First-principles data

TiTaAl2 (Pmmm), neutral Al-on-Ta antisite, 32-atom cell
functional: DFT (PBEsol)
average displacement of first-nearest-neighbor atoms away from the defect site: -0.015 angstrom
maximum host-atom displacement Δr<sub>max</sub>: 0.072 angstrom

GeSi<sub>7</sub> (P3m1, #156), neutral Si vacancy (site 3 of 7), 32-atom simulation cell
functional: DFT (PBEsol)
average displacement of first-nearest-neighbor atoms away from the defect site: 0.370 angstrom
maximum host-atom displacement Δr<sub>max</sub>: 0.673 angstrom

cubic Laves phase Cu<sub>2</sub>Mg, neutral Cu vacancy, 24-atom simulation cell
functional: DFT (PBE)
average displacement of first-nearest-neighbor atoms away from the defect site: -0.052 angstrom
maximum host-atom displacement Δr<sub>max</sub>: 0.054 angstrom

ZnRhY<sub>2</sub> (P4/mmm, #123), neutral Rh vacancy, 32-atom simulation cell
functional: DFT (PBE)
average displacement of first-nearest-neighbor atoms away from the defect site: -0.003 angstrom
maximum host-atom displacement Δr<sub>max</sub>: 0.011 angstrom

Al<sub>3</sub>GaB<sub>2</sub>N<sub>6</sub> (Cm, #8), neutral Al vacancy (site 2 of 3), 36-atom simulation cell
functional: DFT (PBE)
average displacement of first-nearest-neighbor atoms away from the defect site: 0.095 angstrom
maximum host-atom displacement Δr<sub>max</sub>: 0.217 angstrom

Ba2ZrSnO6 (P4/mmm), neutral Ba vacancy, 30-atom cell
functional: DFT (PBEsol)
average displacement of first-nearest-neighbor atoms away from the defect site: 0.102 angstrom
maximum host-atom displacement Δr<sub>max</sub>: 0.140 angstrom

Ga2Al2BP5 (Cm), neutral P-on-Ga antisite (site 2 of 2), 30-atom cell
functional: DFT (PBE)
average displacement of first-nearest-neighbor atoms away from the defect site: 0.026 angstrom
maximum host-atom displacement Δr<sub>max</sub>: 0.217 angstrom

wurtzite BeO (P63mc), neutral Be vacancy, 36-atom cell
functional: DFT (PBEsol)
average displacement of first-nearest-neighbor atoms away from the defect site: 0.167 angstrom
maximum host-atom displacement Δr<sub>max</sub>: 0.173 angstrom

HgCdTe<sub>2</sub> (P-4m2, #115), neutral Hg-on-Cd antisite defect, 32-atom simulation cell
functional: DFT (PBEsol)
average displacement of first-nearest-neighbor atoms away from the defect site: 0.006 angstrom
maximum host-atom displacement Δr<sub>max</sub>: 0.006 angstrom

rocksalt HfN, neutral Hf vacancy, 32-atom simulation cell
functional: r2SCAN meta-GGA
average displacement of first-nearest-neighbor atoms away from the defect site: 0.061 angstrom
maximum host-atom displacement Δr<sub>max</sub>: 0.061 angstrom

Ga6SbBi5 (Pmm2), neutral Ga vacancy (site 4 of 4), 24-atom cell
functional: r2SCAN meta-GGA
average displacement of first-nearest-neighbor atoms away from the defect site: -0.342 angstrom
maximum host-atom displacement Δr<sub>max</sub>: 0.388 angstrom

MoAlB MAB phase (Cmcm), neutral Mo vacancy, 30-atom cell
functional: r2SCAN meta-GGA
average displacement of first-nearest-neighbor atoms away from the defect site: -0.042 angstrom
maximum host-atom displacement Δr<sub>max</sub>: 0.185 angstrom

GeSiN<sub>2</sub>O (Cm, #8), neutral Ge-on-Si antisite defect, 30-atom simulation cell
functional: DFT (PBEsol)
average displacement of first-nearest-neighbor atoms away from the defect site: 0.094 angstrom
maximum host-atom displacement Δr<sub>max</sub>: 0.176 angstrom

SnSi4C5 (P3m1), neutral C-on-Si antisite (site 2 of 4), 40-atom cell
functional: DFT (PBEsol)
average displacement of first-nearest-neighbor atoms away from the defect site: -0.192 angstrom
maximum host-atom displacement Δr<sub>max</sub>: 0.228 angstrom

LaAu (Cmcm), neutral La vacancy, under -0.5% of biaxial strain in the (001) plane, 24-atom cell
functional: DFT (PBEsol)
average displacement of first-nearest-neighbor atoms away from the defect site: 0.108 angstrom
maximum host-atom displacement Δr<sub>max</sub>: 0.184 angstrom

Bi3SbTe6 (P1), neutral Bi vacancy (site 3 of 3), 30-atom cell
functional: r2SCAN+D3(BJ)
average displacement of first-nearest-neighbor atoms away from the defect site: 0.001 angstrom
maximum host-atom displacement Δr<sub>max</sub>: 0.650 angstrom